Formula & Symmetry & System & Functional & Remark & Result \\
\hline
aqueous conversion of [Cd(C5H7O2)(H2O)5]⁺ (pentagonal bipyramidal, singlet, ligand bound by 2 carbonyl O) to [Cd(C5H7O2)(H2O)4]⁺ (octahedral, singlet, ligand bound by 2 carbonyl O) & - & balanced by liquid water; ligand, in any protonation state: acetylacetonate & r2SCAN-D4/SMD//B3LYP-D4 with no outer waters & not checked against measurements & ΔG° at 25 °C -16.7 kJ mol⁻¹ \\
antipolar orthorhombic (Pbca) ZrO2 doped with 6.25 cat.% Gd, charge-compensated by oxygen vacancies on 1.56% of the O sites & - & lattice-matched to the polar phase's (001) plane under 0% biaxial strain, own minimum-energy orientation, cation disorder from a single Zr30Gd2O63 SQS & r2SCAN+rVV10 & not checked against measurements; 4f levels left out & calculated band-gap energy (counting any defect levels) 3.84 eV \\
Al2Lu & Fd-3m & randomly placed Al atoms on Lu sites, 5.9 per 100 lattice sites, or 18% of the Lu sites & LDA on PBEsol geometries & - & density of states at the Fermi level 0.56 states/(eV atom) \\
Cl adsorbed on clean Al(111), coverage 3.6 nm⁻² & - & removal of one surface atom as AlCl(g), simulation cell with a 0.83 nm² cross-section parallel to the surface & rev-vdW-DF2//r2SCAN+rVV10 & not checked against measurements; a rebuilt layer, which a real surface needn't reach; an upper bound & ΔE_removal at the most favorable site found, with any ligands drawn from the surface 1.75 eV \\
2H-molybdenum(IV) sulfide & No. 194 & Au interstitial & r2SCAN+rVV10 & - & r_min(Au–S), charge state q = +1 2.19 Å \\
the reaction CH3OH* + Cl* → CH3O* + HCl* on Ir(111) & - & - & harmonic transition-state theory on rev-vdW-DF2 & this method missed its lab check on barriers & 200 °C forward rate constant per site at unit coverages, log10(k/s⁻¹) 0.3; 300 °C forward rate constant per site at unit coverages, log10(k/s⁻¹) 2.6; 400 °C forward rate constant per site at unit coverages, log10(k/s⁻¹) 4.3; lg(k_rev/s⁻¹) at 300 °C, site-normalised, unit coverages 12.0 \\
O atom transfer from adsorbed MoOI4 to the Si-terminated (112) surface of tetragonal MoSi2, leaving MoI4* & - & - & r2SCAN+rVV10//rev-vdW-DF2 & the same calculation in rev-vdW-DF2 missed its lab check; the surface itself rearranges; an earlier saddle may be higher & transition-state energy relative to the adsorbed reactant 0.33 eV \\
gaseous WCl5(NH2Me) & - & - & PBE0-D3(BJ) & - & shortest W-Cl distance, centre to ligand 2.260 Å; upper end of the range of central W to ligand Cl distances 2.319 Å; d(W-N), centre to ligand 2.267 Å; intrinsic atomic orbital charge on the central W 1.28 e; Q_Bader of the central W 2.38 e \\